Computed values

Al1 Ga1 Te2 (Cm, No. 8), -3% biaxial strain in the (001) plane by DD-r2SCANH → theoretical minimum direct energy gap 2.542 eV
In6GaAs7 (R3), on the lattice of In6GaP7 by DFT (PBEsol) → Hill-averaged shear modulus G$_{H}$ 27.60 GPa, Hill-averaged Young's modulus 75.27 GPa, elastic constant C$_{11}$ 135.9 GPa, elastic constant C$_{12}$ 73.48 GPa, elastic constant C$_{13}$ 66.46 GPa
Pt1 S2 Se6 Zr3 (P2/m, No. 10) by r2SCAN+D3(BJ) → ΔH$_{f}$ -1.26 eV atom⁻¹
AuNi2Sn3 (P63/mmc) by DFT (PBEsol) → DOS near E$_{F}$ (about ±0.4 eV) 0.441 states/eV per atom
phi-AgIn2 (I4/mcm), +0.75% uniaxial strain along [001] by SCAN+rVV10 → DOS near E$_{F}$ (about ±0.2 eV) 0.378 states/eV per atom
Hf5 Sb4 (I4/m, No. 87) by DFT (r2SCAN) → theoretical band gap 0.00 eV
YP (Fm-3m) by AM05 → DOS near E$_{F}$ (about ±0.2 eV) 0.115 states/eV per atom
C$_{8}$H$_{7}$NO$_{2}$ (P2$_{1}$, No. 4), at 0.5 GPa by r2SCAN+D3(BJ) (remark: without LO-TO splitting) → ω$_{max}$(Γ) 3415 cm-1
Au1 Ba2 Ni1 Sb2 (P$\bar{6}$m2, No. 187) by PBEsol+DMFT → maximum long-time d-shell magnetic moment in the paramagnetic phase 0.554 Bohr magnetons, maximum short-time (τ = 0) d-shell moment 0.993 Bohr magnetons, effective mass enhancement 2.869
Hf1 Mo1 O6 Sr2 (Fm$\bar{3}$m, No. 225) by PBEsol+DMFT → maximum long-time d-shell magnetic moment in the paramagnetic phase 1.553 Bohr magnetons, maximum short-time (τ = 0) d-shell moment 2.061 Bohr magnetons, effective mass enhancement 3.328
Al4 As3 Ga2 N3 (P3m1, No. 156), -0.8% uniaxial strain along [1-100] by DFT (PBEsol) → V/N 16.1 Å³ per atom
Fe5 Nb4 Zr1 (P4/mmm, No. 123), at 6 GPa by hybrid DFT (HSE06) → theoretical band gap 0.00 eV